Relaxed structures from a DFT study of these cases:
- an O vacancy with 2 N in place of 2 O beside it near the interface of amorphous SiO2 on amorphous InGaZnO4
- an O vacancy near the interface of amorphous SiO2 on amorphous InGaZnO4

They can include metastable forms and reference structures, such as a clean host or a free molecule. Learned potentials proposed many of the starting structures, and made any amorphous part.

A periodic cell (Ga20In20N2O147Si35Zn20), relaxed in r2SCAN:
244
Lattice="11 0 0 0 11 0 0 0 26.3236" pbc="T T T"
O 6.858 4.548 0.036
Si 9.302 10.117 0.11
O 7.607 9.99 0.219
O 4.678 10.29 0.225
O 6.673 1.898 0.418
O 9.74 0.584 0.479
Zn 8.797 2.171 0.63
O 4.608 3.783 0.594
Zn 0.465 5.774 0.561
O 1.541 7.473 0.564
O 2.102 2.527 0.739
Ga 6.252 0.167 0.793
O 2.007 10.434 0.862
In 5.404 5.81 0.993
O 9.572 6.041 0.998
O 10.022 9.061 1.143
O 6.676 7.46 1.163
In 8.683 7.594 1.904
Ga 0.879 8.773 1.918
Zn 2.968 3.898 1.99
In 1.823 1.05 2.225
O 9.011 3.308 2.16
O 1.039 4.763 2.208
Zn 4.532 9.438 2.641
O 6.037 10.824 2.57
O 4.259 5.449 2.723
Ga 10.639 3.665 2.89
O 2.638 8.494 2.858
O 5.928 2.861 3.177
O 10.875 7.55 3.156
O 0.651 10.272 3.207
O 3.464 10.961 3.346
O 0.388 2.062 3.368
O 3.065 2.549 3.43
Zn 7.815 2.65 3.483
O 8.14 8.626 3.603
Ga 5.522 4.53 3.813
O 6.984 5.666 3.844
Zn 3.587 7.034 3.779
Zn 0.756 5.961 3.858
Zn 7.46 10.381 3.892
In 5.02 1.205 4.056
O 8.5 0.98 4.232
O 5.047 8.317 4.246
Ga 2.2 9.89 4.185
O 10.291 4.658 4.482
Zn 6.741 7.479 4.623
In 10.563 0.62 4.693
In 9.858 8.216 4.881
O 2.324 6.179 4.979
Ga 2.441 2.188 5.14
O 1.643 0.519 5.417
In 8.359 5.132 5.436
O 6.296 10.928 5.414
O 7.274 3.337 5.507
O 4.711 4.606 5.462
O 2.52 9.013 5.732
O 4.101 1.76 5.865
O 8.3 7.184 5.871
O 9.95 9.975 5.9
Zn 5.124 9.345 6.006
O 10.138 1.974 6.237
O 1.817 3.569 6.243
In 7.914 1.448 6.344
Zn 10.843 3.75 6.301
Ga 3.095 4.971 6.312
O 0.062 7.078 6.266
Ga 1.844 7.496 6.524
Ga 5.641 3.651 6.766
O 6.022 7.858 6.989
O 9.442 4.835 7.265
In 2.107 10.492 7.295
O 3.039 6.419 7.447
O 6.043 2.016 7.528
O 4.269 10.188 7.549
Ga 4.549 1.025 7.637
O 6.609 4.955 7.723
Ga 7.591 8.274 7.767
Zn 10.348 9.455 7.774
O 3.937 3.938 7.893
Ga 10.167 6.514 7.864
Zn 10.336 1.561 8.245
O 1.491 8.574 8.202
O 2.824 1.254 8.313
O 0.374 10.958 8.346
N 8.443 1.971 8.39
Zn 5.47 6.515 8.361
Ga 2.382 3.02 8.492
N 9.25 8.046 8.545
Ga 7.996 3.9 8.579
O 0.562 3.1 8.778
O 0.524 5.862 8.925
O 7.014 9.487 9.153
In 2.323 6.914 9.448
O 4.348 7.668 9.506
Ga 6.984 1.401 9.556
O 5.205 0.716 9.696
In 4.921 9.616 9.652
Zn 4.886 3.992 9.843
Ga 10.807 4.359 9.913
O 8.989 4.863 9.878
O 6.68 3.316 9.955
Zn 1.05 9.679 10.034
O 3.167 3.033 10.273
O 6.451 6.41 10.399
In 8.61 9.105 10.548
O 3.681 5.524 10.551
O 2.945 10.099 10.677
O 10.332 10.307 10.673
In 3.209 1.103 10.917
O 7.932 0.877 11.098
O 1.467 8.002 11.113
Ga 8.008 5.845 11.161
O 9.982 2.751 11.329
Ga 4.887 6.754 11.336
O 0.728 4.946 11.403
Ga 10.488 0.935 11.574
Zn 2.597 4.29 11.618
O 9.163 7.21 11.607
In 7.88 2.87 11.846
O 1.278 1.407 11.871
O 4.8 8.518 12.019
O 5.764 2.556 12.342
In 0.265 6.857 12.388
O 7.564 9.316 12.408
O 7.573 4.789 12.596
In 2.776 8.966 12.716
Zn 0 3.789 12.793
Zn 7.945 0.203 13.003
O 3.692 1.052 12.998
O 4.612 5.798 13.101
O 9.954 0.055 13.206
Zn 8.56 7.95 13.444
Ga 5.841 9.216 13.443
O 6.045 0.107 13.541
Si 5.197 1.518 13.495
O 2.48 4.28 13.504
O 2.24 6.974 13.455
O 10.325 5.463 13.647
O 10.452 8.416 13.606
O 1.38 10.228 13.795
In 1.804 1.446 13.949
O 8.28 2.076 13.859
In 5.934 4.218 13.915
Si 3.156 5.704 13.935
Si 10.792 9.928 14.047
O 10.928 2.525 14.188
O 6.805 7.918 14.436
O 4.136 9.258 14.475
O 5.207 2.463 14.783
Si 9.457 2.482 14.905
Si 9.792 5.411 15.171
O 9.1 3.981 15.441
O 8.724 6.631 15.39
O 6.365 5.402 15.469
O 3.468 5.738 15.523
Si 7.086 6.793 15.608
O 10.274 10.062 15.582
O 2.221 1.916 15.842
O 0.06 5.6 16.14
Si 4.108 9.689 16.059
O 9.607 1.529 16.197
O 5.381 10.655 16.266
O 2.769 10.457 16.533
O 7.875 10.676 16.645
Si 9.457 10.983 16.632
O 4.431 3.764 17.027
Si 3.634 5.152 17.026
O 4.311 8.44 17.049
Si 2.523 0.984 17.093
O 6.74 7.401 17.067
Si 6.489 0.203 17.291
O 6.348 1.814 17.42
Si 0.597 5.459 17.64
O 2.139 4.972 17.653
Si 4.982 2.552 17.919
Si 5.333 7.498 17.871
O 3.817 1.432 17.974
O 4.518 6.114 17.995
O 10.042 10.71 18.109
O 1.303 1.016 18.152
O 0.499 6.944 18.292
O 10.643 4.46 18.494
O 6.327 10.599 18.792
Si 10.984 0.686 18.99
O 10.091 2.003 19.297
O 5.747 8.092 19.332
O 5.319 3.118 19.411
O 2.523 8.035 19.627
Si 1.058 7.344 19.738
Si 10.365 3.511 19.771
Si 5.78 9.612 19.931
O 4.237 9.908 20.346
O 0.393 10.998 20.386
O 3.117 4.116 20.454
O 0.076 8.385 20.494
O 1.202 6.005 20.624
O 0.671 3.458 20.72
Si 4.691 3.87 20.673
O 9.119 4.058 20.682
O 5.33 5.345 20.914
Si 3.259 8.75 20.887
Si 1.738 4.577 21.127
Si 0.569 9.704 21.313
O 6.608 9.776 21.307
O 4.011 7.597 21.756
O 2.109 9.467 21.77
O 4.91 3.003 22.024
Si 5.012 6.383 22.109
Si 8.794 3.95 22.262
O 7.494 3.038 22.532
O 6.444 6.996 22.501
O 1.899 4.717 22.725
O 10.735 9.898 22.663
Si 6.66 10.375 22.825
O 5.997 0.847 22.922
O 8.873 8.059 22.863
Si 6.058 2.447 23.009
O 10.117 3.4 23.013
O 8.524 5.413 22.972
O 8.243 10.617 23.119
Si 7.853 6.876 23.235
O 4.365 5.535 23.363
Si 9.378 9.515 23.402
Si 2.912 5.039 23.925
O 6.003 9.403 23.922
O 5.742 2.927 24.532
Si 10.537 3.415 24.579
O 0.707 2.325 24.82
O 2.949 3.664 24.8
O 2.369 6.318 24.784
O 7.607 6.907 24.852
O 9.668 9.489 24.985
O 2.813 9.076 25.145
O 2.961 0.901 25.19
O 10.884 4.904 25.174
O 9.101 3.156 25.337
Si 2.208 2.354 25.45
In 8.691 5.246 25.677
In 6.204 8.43 25.672
Si 2.748 7.558 25.763
Si 3.101 10.462 25.976
Si 5.907 3.227 26.112
O 4.305 7.283 26.244

A periodic cell (Ga20In20N2O147Si35Zn20, charge +3, net moment 1 μB), relaxed in r2SCAN:
244
Lattice="11 0 0 0 11 0 0 0 26.3236" pbc="T T T"
O 6.826 4.56 0.023
Si 9.262 10.155 0.12
O 7.563 10 0.209
O 6.639 1.919 0.393
O 4.536 10.306 0.393
Zn 0.441 5.768 0.532
O 9.672 0.587 0.645
O 4.578 3.792 0.602
O 1.491 7.468 0.551
Ga 6.203 0.19 0.717
Zn 8.755 2.201 0.653
O 2.025 2.547 0.772
In 5.366 5.823 0.925
O 1.848 10.434 0.874
O 9.555 6.006 1.048
O 9.97 9.051 1.124
O 6.653 7.461 1.163
Ga 0.802 8.815 1.824
Zn 2.969 3.908 1.95
In 8.65 7.576 1.912
In 1.706 1.084 2.23
O 9.033 3.311 2.22
O 1.034 4.803 2.244
Zn 4.466 9.536 2.453
O 6.004 10.96 2.525
O 4.264 5.479 2.705
O 2.531 8.519 2.787
Ga 10.632 3.743 2.946
O 5.953 2.943 3.188
O 10.815 7.63 3.18
O 0.568 10.333 3.266
O 3.367 10.996 3.323
O 3.075 2.584 3.43
O 0.405 2.167 3.535
Zn 7.823 2.715 3.532
Zn 3.582 7.095 3.611
O 8.112 8.659 3.613
Zn 7.419 10.42 3.73
Ga 5.543 4.614 3.787
Zn 0.743 6.063 3.796
In 4.917 1.299 3.917
O 7.008 5.736 3.912
O 4.992 8.405 4.077
Ga 2.159 9.839 4.095
O 8.506 1.003 4.279
O 10.294 4.728 4.572
Zn 6.68 7.557 4.61
In 10.538 0.654 4.706
O 2.327 6.319 4.916
In 9.829 8.324 4.893
Ga 2.432 2.242 5.139
O 6.188 10.898 5.286
O 1.522 0.677 5.535
O 7.322 3.308 5.538
O 4.779 4.673 5.474
In 8.332 5.19 5.501
O 2.533 9.128 5.71
O 4.142 1.843 5.848
O 8.312 7.271 5.937
Zn 4.943 9.362 5.855
O 9.808 10.111 5.946
Ga 3.113 5.076 6.111
In 7.573 1.189 6.216
O 1.892 3.692 6.199
O 0.104 7.213 6.278
Zn 0.009 4.086 6.404
Ga 1.894 7.596 6.509
O 10.044 2.329 6.613
Ga 5.709 3.631 6.75
O 5.937 7.85 6.756
O 9.512 5.015 7.331
In 2.076 10.591 7.297
O 3.087 6.423 7.383
N 9.033 2.199 7.505
O 4.245 10.223 7.481
Ga 4.569 1.048 7.596
O 6.139 1.971 7.559
O 6.737 4.974 7.644
Ga 7.517 8.194 7.64
Zn 10.15 9.688 7.827
Zn 5.167 6.482 7.935
Ga 10.21 6.725 7.87
O 4.176 4.045 7.986
O 1.63 8.633 8.207
O 2.844 1.361 8.267
O 0.342 0.043 8.374
Ga 8.155 3.97 8.466
N 9.186 8.16 8.514
Ga 2.644 3.148 8.598
O 0.803 3.353 8.759
Zn 10.701 1.704 8.943
O 0.506 6.077 9.017
O 6.888 9.313 9.082
O 4.461 7.537 9.433
In 2.391 6.954 9.46
In 4.835 9.519 9.528
O 5.008 0.618 9.66
O 6.968 3.151 9.809
Zn 5.176 4.216 9.848
Ga 10.966 4.534 9.927
O 9.089 4.67 9.984
Zn 1.087 9.551 10.005
Ga 6.449 1.421 10.345
O 3.413 3.012 10.346
O 6.313 5.883 10.505
In 8.526 9.079 10.486
O 3.56 5.569 10.597
O 2.957 10.012 10.63
O 10.168 2.24 10.743
O 10.372 10.098 10.669
In 3.214 1.034 10.919
O 7.973 0.709 11.02
O 1.506 7.952 11.149
Ga 8.008 5.726 11.173
Ga 4.87 6.677 11.355
O 0.741 4.838 11.536
Ga 10.668 0.649 11.628
Zn 2.664 4.23 11.624
O 9.109 7.122 11.553
In 8.376 2.795 11.675
O 1.377 1.236 11.919
O 5.807 2.141 11.968
O 4.82 8.42 12.019
In 0.261 6.829 12.356
O 7.551 9.237 12.354
O 7.735 4.552 12.558
In 2.814 8.888 12.742
Zn 7.988 0.112 12.982
O 3.743 0.889 12.998
O 4.7 5.691 13.11
O 9.983 10.936 13.225
Si 5.272 1.385 13.338
Zn 0.614 4.079 13.435
O 2.308 6.904 13.442
Zn 8.555 7.897 13.398
O 2.55 4.261 13.546
Ga 5.851 9.126 13.468
O 6.119 0.002 13.569
O 10.43 8.315 13.6
O 8.377 2.025 13.675
O 10.364 5.518 13.728
O 1.375 10.088 13.836
In 6.179 4.237 13.941
In 1.861 1.223 13.999
O 10.968 2.434 14.026
Si 3.265 5.694 13.97
Si 10.785 9.798 14.103
O 6.871 7.851 14.427
O 5.361 2.489 14.48
O 4.165 9.194 14.489
Si 9.512 2.422 14.789
Si 9.798 5.385 15.246
O 9.121 3.912 15.332
O 6.416 5.399 15.525
O 3.526 5.75 15.547
O 8.757 6.593 15.531
O 10.226 9.937 15.605
Si 7.125 6.799 15.685
O 2.272 1.954 15.795
O 9.63 1.438 16.049
Si 4.107 9.673 16.078
O 0.103 5.459 16.168
O 5.383 10.632 16.274
O 2.768 10.498 16.459
Si 9.445 10.935 16.628
O 7.864 10.665 16.675
O 4.486 3.739 16.96
Si 3.68 5.126 17.045
Si 2.532 1.014 17.074
O 6.706 7.465 17.081
O 4.258 8.439 17.092
Si 6.475 0.185 17.326
O 6.34 1.8 17.412
O 2.187 4.916 17.654
Si 0.643 5.398 17.685
Si 4.992 2.558 17.93
Si 5.304 7.511 17.914
O 3.813 1.447 17.967
O 4.554 6.09 18.012
O 1.275 1.066 18.071
O 10.06 10.712 18.088
O 0.532 6.9 18.286
O 10.678 4.412 18.525
O 6.282 10.599 18.824
Si 0.004 0.688 18.971
O 10.086 1.976 19.313
O 5.299 3.167 19.401
O 5.718 8.096 19.368
O 2.509 7.981 19.677
Si 10.371 3.476 19.808
Si 1.028 7.321 19.758
Si 5.73 9.617 19.973
O 0.484 10.98 20.326
O 3.101 4.19 20.435
O 4.183 9.895 20.375
O 0.041 8.388 20.47
Si 4.667 3.914 20.671
O 9.113 4.039 20.687
O 1.111 5.982 20.655
O 0.675 3.416 20.759
Si 3.223 8.726 20.934
O 5.338 5.368 20.952
Si 1.713 4.574 21.142
Si 0.547 9.702 21.292
O 6.55 9.775 21.354
O 3.997 7.6 21.817
O 2.058 9.419 21.815
O 4.855 3.022 22.008
Si 5.006 6.391 22.157
Si 8.764 3.956 22.261
O 7.443 3.078 22.539
O 6.425 7.026 22.576
O 10.662 9.979 22.596
O 1.896 4.7 22.738
O 5.936 0.878 22.921
O 8.867 8.1 22.901
Si 6.592 10.405 22.858
Si 6.006 2.476 22.992
O 10.07 3.385 23.029
O 8.529 5.433 22.962
Si 7.869 6.892 23.239
O 8.169 10.641 23.169
O 4.362 5.529 23.409
Si 9.349 9.579 23.399
Si 2.898 5.033 23.937
O 5.902 9.487 23.995
O 5.676 2.953 24.519
Si 10.495 3.401 24.585
O 0.657 2.308 24.848
O 2.901 3.671 24.845
O 2.341 6.313 24.792
O 7.643 6.917 24.87
O 9.688 9.615 24.983
O 10.85 4.893 25.182
O 2.75 9.093 25.171
O 2.911 0.908 25.256
O 9.067 3.153 25.363
Si 2.153 2.364 25.471
In 6.234 8.391 25.634
In 8.681 5.246 25.686
Si 2.708 7.561 25.753
Si 2.995 10.464 26.017
Si 5.869 3.244 26.086
O 4.269 7.319 26.251

A periodic cell (Ga20In20N2O147Si35Zn20, charge +3, net moment 1 μB), relaxed in r2SCAN:
244
Lattice="11 0 0 0 11 0 0 0 26.3236" pbc="T T T"
O 6.852 4.534 0.035
O 7.576 9.969 0.221
Si 9.274 10.111 0.16
O 4.571 10.252 0.329
O 6.66 1.888 0.379
Zn 8.793 2.169 0.637
O 4.598 3.757 0.582
Zn 0.433 5.725 0.574
O 1.493 7.426 0.552
Ga 6.211 0.161 0.703
O 9.692 0.543 0.683
O 2.049 2.518 0.743
O 1.887 10.392 0.839
In 5.365 5.795 0.911
O 9.541 5.969 1.04
O 6.629 7.446 1.165
O 9.962 8.995 1.162
Zn 2.977 3.868 1.941
In 8.619 7.523 1.912
Ga 0.806 8.738 1.859
In 1.724 1.023 2.177
O 9.066 3.262 2.228
O 1.024 4.74 2.277
Zn 4.455 9.463 2.443
O 5.991 10.905 2.501
O 4.257 5.442 2.684
O 2.533 8.469 2.813
Ga 10.656 3.655 2.993
O 5.974 2.905 3.188
O 10.831 7.515 3.189
O 0.576 10.258 3.202
O 3.377 10.941 3.281
O 3.085 2.533 3.4
O 0.448 2.077 3.524
Zn 7.827 2.613 3.481
Zn 3.566 7.039 3.649
O 8.109 8.587 3.637
Zn 7.391 10.342 3.714
Ga 5.543 4.581 3.76
In 4.911 1.257 3.879
O 7.015 5.694 3.897
Zn 0.751 5.959 3.86
O 4.996 8.349 4.074
Ga 2.153 9.837 4.118
O 8.482 0.913 4.23
In 10.523 0.547 4.637
Zn 6.676 7.5 4.642
O 10.31 4.595 4.667
In 9.835 8.191 4.887
O 2.34 6.207 4.958
Ga 2.41 2.153 5.092
O 6.161 10.887 5.251
O 1.585 0.512 5.432
O 4.755 4.639 5.429
In 8.36 5.112 5.46
O 7.307 3.297 5.595
O 2.55 9.013 5.693
O 4.144 1.805 5.805
Zn 4.922 9.375 5.816
O 10.005 9.951 5.911
O 8.33 7.163 5.965
In 7.535 1.177 6.19
O 1.832 3.563 6.205
Ga 3.106 4.943 6.19
O 10.142 2.021 6.344
O 0.083 7.008 6.28
Ga 1.864 7.49 6.477
Zn 10.891 3.853 6.557
Ga 5.671 3.608 6.7
O 5.984 7.936 6.721
N 9.298 1.605 7.324
In 2.077 10.488 7.261
O 3.081 6.376 7.412
O 9.25 4.903 7.497
O 4.257 10.196 7.482
Ga 4.546 1.042 7.571
O 6.125 1.991 7.566
O 6.407 5.137 7.665
Ga 7.522 8.223 7.67
O 3.952 3.904 7.812
Zn 10.26 9.569 7.795
Ga 10.163 6.616 7.871
Zn 5.065 6.655 7.865
O 2.784 1.269 8.152
O 1.54 8.544 8.155
Ga 2.373 3.006 8.375
N 9.195 8.102 8.52
O 0.411 10.934 8.477
O 0.535 3.276 8.578
Ga 7.75 4.52 8.758
Zn 10.45 1.547 8.936
O 0.46 5.957 9.021
O 6.92 9.365 9.095
In 2.329 6.949 9.447
O 4.39 7.627 9.435
O 4.985 0.703 9.604
Zn 4.754 4.154 9.644
In 4.861 9.602 9.564
O 6.587 3.45 9.832
Ga 10.896 4.404 9.938
Zn 1.077 9.641 10.012
O 3.063 3.026 10.179
O 8.993 4.654 10.184
Ga 6.304 1.676 10.368
O 3.67 5.56 10.548
O 6.587 6.36 10.474
In 8.559 9.004 10.471
O 2.952 10.11 10.695
O 10.319 10.184 10.723
O 10.245 2.28 10.769
In 3.266 1.131 11.036
O 7.837 1.085 11.097
O 1.494 8.001 11.104
Ga 4.965 6.768 11.249
Ga 8.041 5.858 11.397
O 0.704 4.846 11.519
Zn 2.616 4.277 11.559
O 9.229 7.196 11.638
Ga 10.748 0.694 11.697
In 8.539 2.934 11.788
O 5.243 2.073 11.876
O 1.417 1.328 12.037
O 4.854 8.504 11.979
O 7.608 9.342 12.329
In 0.306 6.875 12.38
O 7.628 4.582 12.627
In 2.857 9.016 12.723
Zn 8 0.218 12.956
O 4.735 5.793 13.068
O 3.648 0.691 13.228
O 9.999 10.988 13.278
Si 5.136 1.345 13.37
O 2.333 6.999 13.403
Zn 8.613 8.045 13.435
Ga 5.881 9.172 13.436
O 6.128 0.057 13.512
Zn 0.659 4.118 13.455
O 2.587 4.354 13.484
O 8.396 2.096 13.744
O 10.361 5.534 13.726
O 10.48 8.348 13.673
Si 3.296 5.789 13.915
O 1.383 10.12 13.874
In 6.071 4.301 14.008
In 1.818 1.235 14.136
O 10.969 2.504 14.081
Si 10.804 9.841 14.152
O 5.347 2.496 14.444
O 6.917 7.899 14.388
O 4.219 9.179 14.497
Si 9.527 2.488 14.868
Si 9.821 5.446 15.262
O 9.146 3.978 15.409
O 6.435 5.472 15.55
O 3.564 5.788 15.496
O 8.782 6.655 15.549
Si 7.152 6.871 15.675
O 10.266 9.992 15.658
O 2.185 2.051 15.909
O 9.664 1.492 16.115
Si 4.139 9.724 16.06
O 0.145 5.546 16.156
O 5.421 10.678 16.248
O 2.811 10.592 16.4
O 7.891 10.706 16.677
Si 9.47 10.981 16.674
O 4.523 3.787 16.925
Si 3.717 5.178 17.006
O 6.709 7.577 17.043
Si 2.547 1.06 17.125
O 4.251 8.526 17.124
Si 6.499 0.227 17.317
O 6.37 1.845 17.386
O 2.228 4.972 17.622
Si 0.685 5.46 17.674
Si 5.031 2.613 17.911
Si 5.319 7.582 17.899
O 3.852 1.503 17.973
O 4.591 6.147 17.964
O 10.065 10.741 18.138
O 1.342 0.993 18.181
O 0.587 6.955 18.289
O 10.716 4.47 18.506
O 6.3 10.644 18.814
Si 0.012 0.707 19.029
O 10.117 2.031 19.282
O 5.356 3.227 19.372
O 5.751 8.135 19.359
O 2.564 8.028 19.687
Si 10.401 3.528 19.786
Si 1.088 7.359 19.765
Si 5.778 9.652 19.973
O 0.409 0.028 20.422
O 3.135 4.172 20.41
O 4.24 9.936 20.399
O 0.097 8.412 20.49
O 1.184 6.006 20.638
O 0.705 3.446 20.731
Si 4.706 3.934 20.657
O 9.152 4.089 20.68
O 5.34 5.402 20.94
Si 3.271 8.771 20.95
Si 1.758 4.584 21.121
Si 0.575 9.722 21.338
O 6.624 9.794 21.338
O 4.026 7.634 21.836
O 2.107 9.481 21.814
O 4.91 3.029 21.983
Si 5.023 6.41 22.16
Si 8.804 3.97 22.254
O 7.489 3.076 22.509
O 6.452 7.025 22.568
O 1.932 4.693 22.717
O 10.727 9.928 22.677
O 5.991 0.879 22.906
O 8.889 8.089 22.923
Si 6.651 10.407 22.852
Si 6.055 2.477 22.974
O 10.109 3.393 23.016
O 8.55 5.428 22.989
O 8.227 10.638 23.18
Si 7.882 6.889 23.257
O 4.383 5.533 23.404
Si 9.385 9.557 23.439
Si 2.923 5.013 23.927
O 5.953 9.479 23.975
O 5.726 2.955 24.5
Si 10.522 3.379 24.578
O 0.683 2.281 24.822
O 2.934 3.637 24.811
O 2.347 6.276 24.788
O 7.636 6.904 24.883
O 9.704 9.577 25.024
O 2.755 9.049 25.14
O 2.938 0.875 25.222
O 10.871 4.861 25.199
O 9.088 3.115 25.343
Si 2.182 2.333 25.442
In 6.215 8.388 25.636
In 8.694 5.218 25.664
Si 2.704 7.527 25.747
Si 3.019 10.425 25.977
Si 5.898 3.22 26.076
O 4.268 7.29 26.24

A periodic cell (Ga20In20N2O147Si35Zn20, charge +1, net moment 1 μB), relaxed in r2SCAN:
244
Lattice="11 0 0 0 11 0 0 0 26.3236" pbc="T T T"
O 6.808 4.576 0.03
Si 9.244 10.149 0.12
O 7.546 10.025 0.206
O 6.632 1.934 0.389
O 4.534 10.336 0.356
O 9.681 0.603 0.545
O 4.554 3.805 0.582
Zn 0.448 5.798 0.559
O 1.496 7.499 0.556
Ga 6.186 0.207 0.736
Zn 8.755 2.208 0.655
O 1.99 2.564 0.757
O 1.847 10.46 0.862
In 5.358 5.844 0.962
O 9.566 6.029 1.071
O 6.688 7.451 1.14
O 9.952 9.071 1.14
Ga 0.79 8.842 1.879
Zn 2.947 3.94 1.955
In 8.661 7.582 1.978
In 1.686 1.096 2.234
O 9.044 3.317 2.206
O 1.046 4.831 2.237
Zn 4.435 9.551 2.497
O 5.986 10.963 2.531
O 4.243 5.505 2.711
O 2.503 8.556 2.831
Ga 10.642 3.766 2.947
O 5.945 2.989 3.162
O 10.798 7.638 3.183
O 3.356 0.018 3.322
O 0.533 10.372 3.259
O 3.068 2.585 3.379
Zn 7.808 2.728 3.523
O 0.416 2.197 3.56
O 8.099 8.701 3.638
Zn 3.556 7.119 3.663
Ga 5.549 4.655 3.796
O 7.023 5.781 3.849
Zn 0.747 6.08 3.85
Zn 7.397 10.458 3.785
In 4.916 1.335 3.909
O 4.993 8.418 4.075
Ga 2.113 9.921 4.142
O 8.47 1.04 4.273
O 10.314 4.77 4.531
Zn 6.682 7.574 4.634
In 10.495 0.765 4.814
In 9.831 8.374 4.909
O 2.332 6.316 4.961
Ga 2.383 2.262 5.083
O 6.169 10.987 5.306
In 8.403 5.204 5.405
O 1.543 0.641 5.497
O 7.268 3.402 5.546
O 4.779 4.754 5.471
O 2.542 9.136 5.716
O 4.103 1.895 5.802
Zn 4.954 9.423 5.831
O 8.321 7.271 5.932
O 9.809 10.144 5.976
O 1.822 3.71 6.089
Ga 3.106 5.028 6.202
In 7.608 1.286 6.272
O 0.101 7.242 6.276
O 9.941 2.35 6.433
Zn 10.959 3.987 6.49
Ga 1.9 7.596 6.497
Ga 5.668 3.664 6.725
O 5.963 7.915 6.72
O 9.449 5.034 7.315
In 2.052 10.577 7.309
O 3.12 6.465 7.393
Ga 4.529 1.08 7.514
O 4.255 10.245 7.476
O 6.07 2.022 7.566
N 9.014 2.17 7.643
Ga 7.542 8.234 7.629
O 6.557 4.931 7.849
Zn 10.143 9.703 7.842
O 4 4.02 7.876
Zn 5.14 6.604 7.88
Ga 10.203 6.713 7.852
O 2.829 1.326 8.232
O 1.651 8.617 8.217
Ga 8.16 3.883 8.409
O 0.364 0.006 8.474
N 9.197 8.153 8.525
Ga 2.563 3.085 8.617
O 0.721 3.309 8.67
Zn 10.47 1.656 8.879
O 0.519 6.049 8.981
O 6.898 9.325 9.085
In 2.406 6.93 9.448
O 4.468 7.581 9.454
In 4.842 9.564 9.503
Zn 5.322 4.393 9.614
O 4.982 0.632 9.725
O 6.966 3.158 9.853
Ga 10.977 4.496 9.879
O 9.104 4.615 9.976
Zn 1.082 9.541 9.992
O 3.293 2.956 10.337
Ga 6.403 1.466 10.402
O 3.679 5.527 10.521
O 6.401 5.995 10.519
In 8.525 9.049 10.481
O 2.952 9.992 10.683
O 10.373 10.033 10.75
O 10.221 2.201 10.801
O 7.942 0.732 11.047
In 3.201 1.015 10.966
O 1.523 7.917 11.138
Ga 8.069 5.705 11.157
Ga 4.912 6.699 11.329
O 0.79 4.83 11.477
Ga 10.684 0.606 11.649
Zn 2.754 4.249 11.598
O 9.158 7.104 11.569
In 8.424 2.794 11.651
O 1.384 1.171 12.001
O 5.781 2.166 12.046
O 4.83 8.409 12.054
In 0.271 6.807 12.339
O 7.564 9.223 12.367
O 7.767 4.541 12.555
In 2.819 8.882 12.719
Zn 8.003 0.111 12.974
O 3.752 0.857 13.063
O 4.7 5.674 13.097
Zn 0.617 3.991 13.284
O 9.998 10.906 13.276
Si 5.275 1.367 13.398
O 2.317 6.895 13.448
Zn 8.569 7.878 13.388
O 2.557 4.247 13.521
Ga 5.871 9.114 13.471
O 10.448 8.269 13.639
O 6.143 10.99 13.602
O 8.412 2.02 13.683
O 10.402 5.452 13.695
In 6.166 4.191 13.863
O 1.393 10.037 13.899
In 1.867 1.178 14.048
Si 3.267 5.676 13.957
O 0.013 2.418 14.076
Si 10.799 9.755 14.132
O 6.885 7.836 14.443
O 4.181 9.178 14.508
O 5.378 2.464 14.55
Si 9.543 2.399 14.798
Si 9.836 5.349 15.209
O 9.169 3.882 15.366
O 6.427 5.347 15.471
O 3.531 5.721 15.542
O 8.777 6.545 15.486
O 10.243 9.89 15.644
Si 7.145 6.738 15.652
O 2.275 1.892 15.856
O 9.657 1.408 16.061
O 0.129 5.476 16.149
Si 4.134 9.645 16.084
O 5.383 10.641 16.287
O 2.791 10.435 16.526
Si 9.458 10.909 16.632
O 7.872 10.653 16.67
O 4.463 3.711 16.984
Si 3.686 5.113 17.04
Si 2.553 0.954 17.123
O 6.76 7.372 17.082
O 4.332 8.411 17.093
Si 6.489 0.179 17.322
O 6.354 1.793 17.434
O 2.194 4.94 17.67
Si 0.646 5.41 17.666
Si 4.996 2.538 17.944
Si 5.362 7.466 17.906
O 3.834 1.411 18.01
O 4.577 6.063 18.012
O 1.31 0.988 18.144
O 10.05 10.694 18.108
O 0.512 6.91 18.274
O 10.684 4.42 18.509
O 6.319 10.578 18.818
Si 10.992 0.666 18.991
O 10.098 1.981 19.28
O 5.307 3.152 19.413
O 5.774 8.066 19.361
O 2.503 7.989 19.64
Si 1.027 7.323 19.738
Si 10.374 3.478 19.785
Si 5.764 9.59 19.957
O 4.21 9.868 20.333
O 3.102 4.17 20.447
O 0.403 10.987 20.384
O 0.049 8.383 20.473
O 1.127 5.982 20.627
O 0.671 3.423 20.747
Si 4.669 3.896 20.68
O 9.106 4.019 20.657
Si 3.231 8.72 20.896
O 5.339 5.352 20.951
Si 1.712 4.575 21.139
Si 0.547 9.689 21.313
O 6.565 9.775 21.343
O 3.982 7.581 21.777
O 2.082 9.437 21.776
O 4.854 3.002 22.015
Si 4.995 6.383 22.148
Si 8.756 3.964 22.235
O 7.441 3.076 22.518
O 6.402 7.033 22.562
O 1.876 4.729 22.732
O 10.709 9.911 22.655
Si 6.628 10.405 22.848
O 5.962 0.874 22.925
O 8.51 5.453 22.869
O 8.84 8.101 22.862
Si 6.013 2.473 23.002
O 10.061 3.416 23.018
O 8.213 10.653 23.119
Si 7.852 6.888 23.218
O 4.343 5.527 23.392
Si 9.35 9.553 23.403
Si 2.877 5.053 23.94
O 5.963 9.469 23.976
O 5.684 2.964 24.518
Si 10.477 3.438 24.583
O 0.638 2.339 24.82
O 2.881 3.685 24.829
O 2.339 6.345 24.781
O 7.643 6.898 24.843
O 9.634 9.55 24.989
O 2.887 0.928 25.23
O 10.837 4.925 25.183
O 2.75 9.114 25.159
O 9.049 3.182 25.356
Si 2.127 2.381 25.467
In 8.669 5.267 25.745
In 6.246 8.401 25.65
Si 2.708 7.588 25.761
Si 2.989 10.49 26.011
Si 5.856 3.26 26.095
O 4.273 7.333 26.238
